We ran HSE06-D3(BJ)//r²SCAN+rVV10 on the reaction Al(HCOO)* + F* + HCOOH(g) → Al(HCOO)2* + HF(g) at a top Al atom (originally bonded to 6 F) on 6-coordinate surface site on α-AlF3(01-12) (surface unit cell of 1.92 nm²) (remark: not checked against measurements; a state may be metastable) and found that its reaction energy of the ligand's uptake is -0.15 eV.
We ran RPBE//r²SCAN+rVV10 on the reaction O-H* + O-VO(OiPr)2* → (O)2VO(OiPr)* + iPrOH (later ligand exchange; following O-H* + VO(OiPr)3 → O-VO(OiPr)2* + iPrOH; the grafted V is bonded to one O of the surface) on OH-terminated amorphous SiO2 (4.1 OH/nm²) (surface cell area 1.45 nm²) (remark: not checked against measurements; one patch of a glass that a learned potential made) and found that its reaction energy with products at infinite separation is 0.44 eV, its ΔE_rxn (adsorbed products, before desorption) is 0.77 eV and its ΔE_des of the gaseous product is -0.33 eV.
We ran HSE06 hybrid DFT on Mn_Pt defect in a free-standing 1T-PtSe2 monolayer and found that its stable charge state at midgap Fermi level is 0.00 e, its stable charge state, max. is 0.00 e and its minimum stable defect charge q_min is -1 e.
We ran PBEsol molecular dynamics on one impact of a neutral 15 eV Ar atom on GaN (0001) bearing three Cl atoms for each four Ga atoms of the top layer (normal incidence, aimed 0.1 Å from the highest atom (Cl), path passing 0.13 Å from Cl 2.1 Å above the top and 0.40 Å from Ga at the top, slab at 0 K) (remark: not checked against measurements; one trajectory, not a mean) and found that its final translational energy E_f of scattered Ar is 1.77 eV and its percentage of initial kinetic energy retained by the reflected argon is 11.8 %.
We ran RPBE//rev-vdW-DF2 on the surface reaction SiHCl3* → SiCl3* + H* on silicon-terminated CoSi2(111) precovered with 1.3 iPr-amd/nm² (1.49 nm² cell, iPr-amd: N,N'-diisopropylacetamidinate) and found that its E_TS relative to the gas-phase reactant is 2.08 eV.
We ran r²SCAN ΔSCF on r²SCAN+rVV10 geometries on a C atom (bonded to O and 2 C, and to N of the surface; one of 2 alike) of intact adsorbed hexafluoroacetylacetone (enol) on clean β-Si3N4(0001) surface (θ = 0.67 nm⁻²) (remark: its lab check passed, but had no case like this; the surface is metastable, as it has a lower form; at best metastable, as a reacted form is lower) and found that its E_B(C 1s) (adsorbate-free surface E_vac = 0, calibrated to one experimental line) is 294.04 eV.
When Pd_W in WSi2(112) (tetragonal, Si-terminated, site depth 1.2 Å) is calculated with BEEF-vdW on rescaled rev-vdW-DF2 geometries (remark: the same calculation in rev-vdW-DF2 missed its lab check on pure metals), the reaction energy ΔE for host + Pd(s) → Pd-substituted host + W(s) is 0.48 eV and the solute segregation energy (zero at the corresponding site 5.1 Å deep, negative where this site is more stable) is -0.89 eV.
We ran HISS on an Se atom taking the place of an N dangling-bond atom backed by two Al and one Ga, near the interface of SiO2 deposited on polar-face Al0.25Ga0.75N (distance from interface 2 1.0 Å, within Al0.25Ga0.75N, (000-1) N-face in contact with SiO2) (remark: one site in one model; a metastable level in HSE06; the same calculation in HSE06 missed its lab check) and found that its E(+1/0) − E_V, with E_V of Al0.25Ga0.75N is 0.59 eV.